DFT results

formula, system, method, remark, W 4f7/2 XPS peak position on a Fermi-referenced binding-energy scale calibrated with one measured line [eV], XPS chemical shift of W 4f7/2 from the substrate component [eV]
bare W(110), "surface W atom (bonded to 10 W, and to O and Ru of the adsorbate; 0.1 Å above the adsorbate-free surface's top heavy atom; one of 2 alike) beside reacted RuO4 (split into Ru (on W) and 4 × O (on W)), coverage 0.88 per nm²", PBEsol ΔSCF on r2SCAN+rVV10 geometries, "its lab check passed, but had no case like this; other products may be lower", 31.46, 0.07